Computed values

| Formula | Space group | Case | expt. | Functional | Remark | Result |
|---|---|---|---|---|---|---|
| cubic K₂PtBr₆ | - | +3% biaxial strain in the (001) plane, other dimensions held | - | DFT-LDA | doubtful | mean electronic relative permittivity 4.584; long-wavelength refractive index (mean over directions) 2.141 |
| ordered Cd₀.₅Zn₀.₅S | P6₃mc | - | - | DFT (PBEsol) | doubtful | mean electronic relative permittivity 6.238; long-wavelength refractive index (mean over directions) 2.498 |
| ordered AlP₀.₇₅As₀.₂₅ | I4̄2m | +1% biaxial strain in the (001) plane | - | DFT-LDA | doubtful | mean electronic relative permittivity 8.751; long-wavelength refractive index (mean over directions) 2.958 |
| HfSiC₂ | P6₃mc | +1.6% biaxial strain in the (0001) plane, other dimensions held | - | r2SCAN meta-GGA | - | mean electronic relative permittivity 10.67 |
| CaS | Fm3̄m | on the lattice of CaSe | - | DFT (PBEsol) | - | mean electronic relative permittivity 4.955; long-wavelength refractive index (mean over directions) 2.226; birefringence (extraordinary less ordinary index) 0.000 |
| CaI₂ | Pnnm | - | CaI2 (P-3m1): refractive index 1.8 (at 410 nm) | DFT-LDA | - | mean electronic relative permittivity 4.044; long-wavelength refractive index (mean over directions) 2.011 |
| Ba₂ScTaO₆ | P4/mmm | -1.2% biaxial strain in the (001) plane | - | DFT (PBE) | doubtful | mean electronic relative permittivity 5.061; long-wavelength refractive index (mean over directions) 2.250 |
| ZnTe | F4̄3m | +1.6% biaxial strain in the (001) plane | unstrained ZnTe (F-43m): electronic permittivity 7.28 (300 K), refractive index 3.1 (single crystal, at 590 nm) | DFT (PBEsol) | doubtful | mean electronic relative permittivity 9.200; long-wavelength refractive index (mean over directions) 3.033 |